Calculated properties

[RPBE//rev-vdW-DF2] reaction Ni(tmeda)Cl2* + H* → Ni(tmeda)Cl* + HCl* on Ni(111), tmeda: tetramethylethylenediamine (remark: this method puts whole depositions too far uphill): ΔE of reaction with adsorbates at infinite separation = 0.45 eV
[r²SCAN+rVV10] (0001) surface of β-Si3N4 with 6.0 OH and 6.0 NH groups per square nanometre, reaction O-H* + Ru(EtCp)2 → O-Ru(EtCp)* + EtCpH (Ru(EtCp)2 = bis(ethylcyclopentadienyl)ruthenium) at a full inhibitor layer of bis(dimethylamino)dimethylsilane (bound by SiMe2(NMe2)2 + H* → SiC4H12N* + C2H7N; 2.0 per nm²), less one molecule per cell,, supercell area of 1.50 nm² (remark: not checked against measurements; the slab has a lower form): E(adsorbed products) − E(separated reactants) = 0.25 eV, ΔE, separated reactants → separated products = 1.91 eV